Task: estimate the PBEsol result for B2 IrAl.
Answer: theoretical energy gap 0.00 eV

Task: estimate the PET-MAD-S 1.6 (machine-learned potential) result for Hf₂TiC₃ (space group I4/mmm, no. 139).
Answer: V/N 11.8 Å³/atom

Task: estimate the PBE result for a sheet of PtAsBr (space group P3m1, no. 156) (4L) (remark: doubtful: the gap is so narrow that the bands may be crossed or inverted).
Answer: theoretical minimum direct band gap 0.846 eV

Q: What does WC give for Al₄As₂PSb (space group Cm, no. 8)?
A: The hole effective mass mh* harmonically averaged over directions is 0.230 mₑ.